Calculated properties

Within EAM (force field), CoPt2Ni4 (R3m) is found to have an isotropic shear modulus μ (Hill approximation) of 60.98 GPa, a Young's modulus (Voigt–Reuss–Hill average) of 164.6 GPa, a C11 of 277.8 GPa, a C12 of 143.9 GPa, a C13 of 125.9 GPa and a C33 of 299.5 GPa.
Sc5PS4 (Immm) was studied in MACE-MPA-0 (machine-learned potential), where its isotropic shear modulus μ (Hill approximation) equals 66.10 GPa, its Young's modulus (Voigt–Reuss–Hill average) equals 162.4 GPa, its isotropic Poisson ratio (VRH) equals 0.229, its vL (polycrystal) equals 7.248 km/s, its polycrystalline shear wave velocity equals 4.300 km/s and its elastic Debye temperature θD equals 542.6 K.
Within MACE-MPA-0 (machine-learned potential), monoclinic Sn₄Au₄Cu₃Ag (C2/m, no. 12) is found to have an isotropic shear modulus μ (Hill approximation) of 19.48 GPa, a Young's modulus (Voigt–Reuss–Hill average) of 53.80 GPa, an isotropic Poisson ratio (VRH) of 0.381, a vL (polycrystal) of 3.023 km/s, a polycrystalline shear wave velocity of 1.326 km/s and an elastic Debye temperature θD of 165.6 K.
Within MACE-MPA-0 (machine-learned potential), cubic ZnIrMnTi (F-43m, no. 216) is found to have an isotropic shear modulus μ (Hill approximation) of 59.26 GPa, a Young's modulus (Voigt–Reuss–Hill average) of 159.4 GPa, a C11 of 203.8 GPa, a C12 of 155.7 GPa, a C44 of 106.6 GPa and an isotropic Poisson ratio (VRH) of 0.345.
Within PET-OMat-S (machine-learned potential), monoclinic Ag₂Ca₄Sr (P2₁/m, no. 11) is found to have an isotropic shear modulus μ (Hill approximation) of 10.51 GPa, a Young's modulus (Voigt–Reuss–Hill average) of 27.38 GPa, an isotropic Poisson ratio (VRH) of 0.302, a vL (polycrystal) of 3.419 km/s, a polycrystalline shear wave velocity of 1.821 km/s and an elastic Debye temperature θD of 185.7 K.
Within PET-OMAD-S (machine-learned potential), orthorhombic AlAu₂Ag₆ (Immm, no. 71) is found to have an isotropic shear modulus μ (Hill approximation) of 37.20 GPa, a Young's modulus (Voigt–Reuss–Hill average) of 101.3 GPa, a frequency of the highest optical mode at Γ in the computed cell of 204.1 1/cm, an energy of mixing ΔE_mix (reference states: Ag₈Al and Au₈Al, both in space group I4/mmm) of -22.92 meV/atom, an isotropic Poisson ratio (VRH) of 0.362 and a vL (polycrystal) of 3.793 km/s.
rhombohedral AlZn₂PtY₄ (R-3m, no. 166) was studied in PET-MAD-S 1.6 (machine-learned potential), where its isotropic shear modulus μ (Hill approximation) equals 33.37 GPa, its Young's modulus (Voigt–Reuss–Hill average) equals 86.38 GPa, its C11 equals 115.0 GPa, its C12 equals 51.34 GPa, its C13 equals 42.42 GPa and its C33 equals 127.8 GPa.
hexagonal In₆Ag₃Sr₂ (P-62m, no. 189) was studied in PET-MAD-S 1.6 (machine-learned potential), where its isotropic shear modulus μ (Hill approximation) equals 19.96 GPa, its Young's modulus (Voigt–Reuss–Hill average) equals 52.85 GPa, its C11 equals 79.99 GPa, its C12 equals 38.45 GPa, its C13 equals 35.76 GPa and its C33 equals 70.53 GPa.
Within DFT-PBEsol, tetragonal Bi₃Mg₄K₂Rb₂Sb (I4mm, no. 107) is found to have an isotropic shear modulus μ (Hill approximation) of 13.09 GPa, a Young's modulus (Voigt–Reuss–Hill average) of 32.52 GPa, a frequency of the highest optical mode at Γ in the computed cell of 251.6 1/cm, an energy of mixing ΔE_mix (reference states: RbKMg₂Bi₂ and RbKMg₂Sb₂, both in space group P4mm) of 1.383 meV/atom, an isotropic Poisson ratio (VRH) of 0.242 and a vL (polycrystal) of 2.925 km/s.
Within MACE-MPA-0 (machine-learned potential), WTiO4 (P21) is found to have an isotropic shear modulus μ (Hill approximation) of 60.17 GPa, a Young's modulus (Voigt–Reuss–Hill average) of 160.8 GPa, an isotropic Poisson ratio (VRH) of 0.336, a vL (polycrystal) of 5.671 km/s, a polycrystalline shear wave velocity of 2.818 km/s and an elastic Debye temperature θD of 425.9 K.
Within PET-OMAD-S+D3(BJ) (machine-learned potential), monoclinic ordered In₀.₈Ga₀.₂As₀.₆Sb₀.₄ (Cm, no. 8) is found to have an isotropic shear modulus μ (Hill approximation) of 23.69 GPa, a Young's modulus (Voigt–Reuss–Hill average) of 62.03 GPa, an isotropic Poisson ratio (VRH) of 0.309, a HV (empirical estimate) of 3.577 GPa, a vL (polycrystal) of 3.834 km/s and a polycrystalline shear wave velocity of 2.015 km/s.
trigonal Ru₉Zr₂HfC₃ (P-3m1, no. 164) was studied in SevenNet-l3i5 (machine-learned potential), where its isotropic shear modulus μ (Hill approximation) equals 75.83 GPa, its Young's modulus (Voigt–Reuss–Hill average) equals 207.1 GPa, its frequency of the highest optical mode at Γ in the computed cell equals 499.1 1/cm, its energy of mixing ΔE_mix (reference states: HfRu₃C and ZrRu₃C, both in space group Pm-3m) equals 0.436 meV/atom, its isotropic Poisson ratio (VRH) equals 0.366 and its vL (polycrystal) equals 5.835 km/s.
Within DFT-PBEsol, orthorhombic BiMg₂KRbSb (Imm2, no. 44) is found to have an isotropic shear modulus μ (Hill approximation) of 13.26 GPa, a Young's modulus (Voigt–Reuss–Hill average) of 33.00 GPa, a frequency of the highest optical mode at Γ in the computed cell of 258.0 1/cm, an energy of mixing ΔE_mix (reference states: RbKMg₂Bi₂ and RbKMg₂Sb₂, both in space group P4mm) of 1.357 meV/atom, an isotropic Poisson ratio (VRH) of 0.244 and a vL (polycrystal) of 3.057 km/s.
monoclinic ordered Hg₀.₄Zn₀.₆Te (Cm, no. 8) was studied in DFT-PBEsol, where its isotropic shear modulus μ (Hill approximation) equals 19.44 GPa, its Young's modulus (Voigt–Reuss–Hill average) equals 51.19 GPa, its isotropic Poisson ratio (VRH) equals 0.316, its vL (polycrystal) equals 3.270 km/s and its polycrystalline shear wave velocity equals 1.695 km/s.
Within DFT-HSE06, monoclinic LuO₂ (C2/m, no. 12) is found to have an isotropic shear modulus μ (Hill approximation) of 78.94 GPa, a Young's modulus (Voigt–Reuss–Hill average) of 204.8 GPa, an isotropic Poisson ratio (VRH) of 0.297, a vL (polycrystal) of 5.402 km/s, a polycrystalline shear wave velocity of 2.900 km/s and an elastic Debye temperature θD of 418.7 K.
orthorhombic Sr₃NaSb₂H (Immm, no. 71) was studied in SevenNet-0 (machine-learned potential), where its isotropic shear modulus μ (Hill approximation) equals 14.86 GPa, its Young's modulus (Voigt–Reuss–Hill average) equals 38.53 GPa, its isotropic Poisson ratio (VRH) equals 0.297, its vL (polycrystal) equals 3.497 km/s, its polycrystalline shear wave velocity equals 1.881 km/s and its elastic Debye temperature θD equals 201.3 K.
Within PET-OMat-S (machine-learned potential), trigonal Ni₃CoFe (P3m1, no. 156) is found to have an isotropic shear modulus μ (Hill approximation) of 76.00 GPa, a Young's modulus (Voigt–Reuss–Hill average) of 196.9 GPa, a C11 of 288.6 GPa, a C12 of 133.1 GPa, a C13 of 75.17 GPa and a C33 of 301.8 GPa.
Within SevenNet-0 (machine-learned potential), FeRuCo8Cu6 (Fmmm) is found to have an isotropic shear modulus μ (Hill approximation) of 42.52 GPa, a Young's modulus (Voigt–Reuss–Hill average) of 118.2 GPa, a frequency of the highest optical mode at Γ in the computed cell of 255.2 1/cm, an energy of mixing ΔE_mix (reference states: RuCo₄Cu₃ and FeCo₄Cu₃, both in space group Pmmm) of 2.084 meV/atom, an isotropic Poisson ratio (VRH) of 0.390 and a vL (polycrystal) of 5.112 km/s.
La3ScLu4S12 (Pm) was studied in PET-OMAD-S (machine-learned potential), where its isotropic shear modulus μ (Hill approximation) equals 17.26 GPa, its Young's modulus (Voigt–Reuss–Hill average) equals 47.10 GPa, its frequency of the highest optical mode at Γ in the computed cell equals 308.5 1/cm, its energy of mixing ΔE_mix (reference states: LaLuS₃ and ScLuS₃, both in space group Pnma) equals 5.966 meV/atom, its isotropic Poisson ratio (VRH) equals 0.364 and its vL (polycrystal) equals 3.797 km/s.
Within DFT-PBEsol, Ca2CrNbO6 (P21/c) (remark: not the ground state) is found to have an isotropic shear modulus μ (Hill approximation) of 98.37 GPa, a Young's modulus (Voigt–Reuss–Hill average) of 250.0 GPa, a maximum spin magnetic moment on a single atom of 2.376 μB, an isotropic Poisson ratio (VRH) of 0.271, a vL (polycrystal) of 8.130 km/s and a polycrystalline shear wave velocity of 4.559 km/s.
Within MACE-MPA-0 (machine-learned potential), monoclinic ordered Fe₅Sn₀.₅Si₀.₅ (C2/m, no. 12) is found to have an isotropic shear modulus μ (Hill approximation) of 75.69 GPa, a Young's modulus (Voigt–Reuss–Hill average) of 198.1 GPa, a frequency of the highest optical mode at Γ in the computed cell of 310.4 1/cm, an energy of mixing ΔE_mix (reference states: Fe₅Sn and Fe₅Si, both in space group Cmmm) of 26.77 meV/atom, an isotropic Poisson ratio (VRH) of 0.309 and a vL (polycrystal) of 5.875 km/s.
Within SevenNet-l3i5 (machine-learned potential), orthorhombic Pd₅PtGeSi₂ (Amm2, no. 38) is found to have an isotropic shear modulus μ (Hill approximation) of 33.15 GPa, a Young's modulus (Voigt–Reuss–Hill average) of 93.33 GPa, an isotropic Poisson ratio (VRH) of 0.408, a vL (polycrystal) of 4.496 km/s, a polycrystalline shear wave velocity of 1.774 km/s and an elastic Debye temperature θD of 242.7 K.
Y2CoAg (P4/mmm) was studied in MACE-MPA-0 (machine-learned potential), where its isotropic shear modulus μ (Hill approximation) equals 30.57 GPa, its Young's modulus (Voigt–Reuss–Hill average) equals 79.95 GPa, its C11 equals 120.8 GPa, its C12 equals 37.61 GPa, its C13 equals 51.68 GPa and its C33 equals 100.4 GPa.
Sc6WSb2 (P-62m) was studied in MACE-MPA-0 (machine-learned potential), where its isotropic shear modulus μ (Hill approximation) equals 32.49 GPa, its Young's modulus (Voigt–Reuss–Hill average) equals 82.48 GPa, its C11 equals 97.89 GPa, its C12 equals 37.19 GPa, its C13 equals 46.48 GPa and its C33 equals 80.86 GPa.